Computed values

formula & symmetry & theory & result \\
\hline
C$_{32}$H$_{16}$Cl$_2$N$_8$Sn & P-1 & r2SCAN+rVV10 & computed smallest direct gap including spin–orbit coupling (SOC) 1.10 eV \\
NdBe$_{13}$ & Fm-3c & r2SCAN & K$_0$ 111 GPa \\
ScAuSi & P21/m & r2SCAN & avg. Bader vol. (Sc) 11.1 Å3; avg. Bader vol. (Au) 22.7 Å3; avg. Bader vol. (Si) 18.1 Å3 \\
KAgYBr$_6$ & C2 & r2SCAN+rVV10 & energy above the hull (EAH) 53 meV atom⁻¹; cohesive energy E$_c$ 3.39 eV per atom; ρ$_{calc}$ 3.90 g/cm³ \\